Q: What does MACE-MPA-0 (machine-learned potential) give for Al2MoTi3 (P-3m1)?
A: The shear modulus (Hill average) is 63.35 GPa, the Young's modulus (Hill average) is 165.9 GPa, the elastic constant C11 is 242.9 GPa, the elastic constant C12 is 120.3 GPa, the elastic constant C13 is 77.17 GPa and the elastic constant C33 is 267.8 GPa.

Task: estimate the MACE-MPA-0 (machine-learned potential) result for AgCo4MnSe3Te5 (Cm).
Answer: shear modulus (Hill average) 26.24 GPa, Young's modulus (Hill average) 69.99 GPa, highest zone-centre vibration of the computed cell 259.6 cm⁻¹, energy of mixing from AgCo4MnSe8 and AgCo4MnTe8 in the F-43m structure -6.186 meV/atom, Poisson's ratio (Hill average) 0.334 and longitudinal speed of sound in a polycrystal 3.862 km/s

Task: estimate the MACE-MPA-0 (machine-learned potential) result for Fe4Nb3P4Zr (Pm).
Answer: shear modulus (Hill average) 122.3 GPa, Young's modulus (Hill average) 317.2 GPa, highest zone-centre vibration of the computed cell 408.7 cm⁻¹, energy of mixing from ZrFeP and NbFeP in the Pnma structure 7.099 meV/atom, Poisson's ratio (Hill average) 0.296 and longitudinal speed of sound in a polycrystal 7.473 km/s

Q: What does MACE-MPA-0 (machine-learned potential) give for Al3Ge2Sc3Zn (P-62m)?
A: The shear modulus (Hill average) is 51.59 GPa, the Young's modulus (Hill average) is 130.1 GPa, the elastic constant C11 is 143.2 GPa, the elastic constant C12 is 63.44 GPa, the elastic constant C13 is 60.22 GPa and the elastic constant C33 is 160.5 GPa.

Task: estimate the PET-OMAD-S (machine-learned potential) result for MgSe4TeZn4 (Cm).
Answer: shear modulus (Hill average) 22.53 GPa, Young's modulus (Hill average) 59.50 GPa, Poisson's ratio (Hill average) 0.320, longitudinal speed of sound in a polycrystal 4.127 km/s, transverse speed of sound in a polycrystal 2.122 km/s and elastic Debye temperature 244.6 K

Q: What does GGA-PBEsol give for Pb3SSe4Sn2 (I4/mmm)?
A: The shear modulus (Hill average) is 28.12 GPa, the Young's modulus (Hill average) is 72.20 GPa, the elastic constant C11 is 91.71 GPa, the elastic constant C12 is 62.74 GPa, the elastic constant C13 is 12.53 GPa and the elastic constant C33 is 141.8 GPa.

Task: estimate the SG4 result for HfS4Ti (Imma).
Answer: shear modulus (Hill average) 32.02 GPa, Young's modulus (Hill average) 78.70 GPa, highest zone-centre vibration of the computed cell 350.0 cm⁻¹, Poisson's ratio (Hill average) 0.229, longitudinal speed of sound in a polycrystal 4.330 km/s and transverse speed of sound in a polycrystal 2.567 km/s

Task: estimate the PET-OMAD-S (machine-learned potential) result for BaZnIn4 (Cmcm).
Answer: shear modulus (Hill average) 19.42 GPa, Young's modulus (Hill average) 50.33 GPa, Poisson's ratio (Hill average) 0.296, longitudinal speed of sound in a polycrystal 3.079 km/s, transverse speed of sound in a polycrystal 1.659 km/s and elastic Debye temperature 186.2 K

Task: estimate the PET-MAD-S 1.6 (machine-learned potential) result for HgS2Zn (Pmn2_1).
Answer: shear modulus (Hill average) 21.63 GPa, Young's modulus (Hill average) 58.21 GPa, Poisson's ratio (Hill average) 0.346, longitudinal speed of sound in a polycrystal 3.885 km/s, transverse speed of sound in a polycrystal 1.887 km/s and elastic Debye temperature 223.4 K

Task: estimate the PET-OMat-S (machine-learned potential) result for Y3NiLiCuAl3 (P-62c).
Answer: shear modulus (Hill average) 30.44 GPa, Young's modulus (Hill average) 79.56 GPa, highest zone-centre vibration of the computed cell 400.9 cm⁻¹, energy of mixing from Y3NiCu2Al3 and Y3NiLi2Al3 in the P-62m structure 3.395 meV/atom, Poisson's ratio (Hill average) 0.307 and longitudinal speed of sound in a polycrystal 4.908 km/s

Task: estimate the PET-MAD-S 1.6 (machine-learned potential) result for AlIn6P7 (R3m).
Answer: shear modulus (Hill average) 31.48 GPa, Young's modulus (Hill average) 81.56 GPa, elastic constant C11 115.6 GPa, elastic constant C12 45.64 GPa, elastic constant C13 37.57 GPa and elastic constant C33 125.8 GPa

Task: estimate the MACE-MPA-0 (machine-learned potential) result for K4Ca4AsP3 (I4mm).
Answer: shear modulus (Hill average) 10.38 GPa, Young's modulus (Hill average) 27.21 GPa, highest zone-centre vibration of the computed cell 249.5 cm⁻¹, energy of mixing from KCaAs and KCaP in the P4/nmm structure 2.804 meV/atom, Poisson's ratio (Hill average) 0.311 and longitudinal speed of sound in a polycrystal 4.208 km/s

Q: What does MACE-MPA-0 (machine-learned potential) give for SbSc2Se (R-3m)?
A: The shear modulus (Hill average) is 41.48 GPa, the Young's modulus (Hill average) is 102.5 GPa, the elastic constant C11 is 111.2 GPa, the elastic constant C12 is 32.57 GPa, the elastic constant C13 is 47.28 GPa and the elastic constant C33 is 104.8 GPa.

Q: What does PET-MAD-S 1.6 (machine-learned potential) give for Bi3O12Ra2Sb (C2)?
A: The shear modulus (Hill average) is 39.65 GPa, the Young's modulus (Hill average) is 100.7 GPa, the highest zone-centre vibration of the computed cell is 620.5 cm⁻¹, the energy of mixing from RaBi2O6 and RaSb2O6 in the P-31m structure is -4.988 meV/atom, the Poisson's ratio (Hill average) is 0.270 and the longitudinal speed of sound in a polycrystal is 4.129 km/s.

Task: estimate the MACE-MPA-0 (machine-learned potential) result for Co2MnNi2Pt3 (Cm).
Answer: shear modulus (Hill average) 77.27 GPa, Young's modulus (Hill average) 205.1 GPa, highest zone-centre vibration of the computed cell 231.0 cm⁻¹, energy of mixing from MnCo2Ni5 and MnCo2Pt5 in the Fmm2 structure -31.41 meV/atom, Poisson's ratio (Hill average) 0.327 and longitudinal speed of sound in a polycrystal 4.683 km/s

Q: What does GGA-PBEsol give for PbSSeSn (R-3m)?
A: The shear modulus (Hill average) is 32.18 GPa, the Young's modulus (Hill average) is 81.28 GPa, the elastic constant C11 is 97.71 GPa, the elastic constant C12 is 29.21 GPa, the elastic constant C13 is 44.48 GPa and the elastic constant C33 is 82.70 GPa.